formula & symmetry & case & theory & isomer shift against InSb (Sb) [mm/s] & quadrupole coupling (Sb) [mm/s] & field gradient Vzz (Sb) [×10²¹ V/m²] & field gradient's asymmetry (Sb) \\
\hline
K$_3$SbTe$_3$ & P2$_1$3, #198 & 121Sb nuclear gamma resonance (NGR) spectrum & r2SCAN+rVV10 & -3.25 & 8.27 & -18.9 & 0.00 \\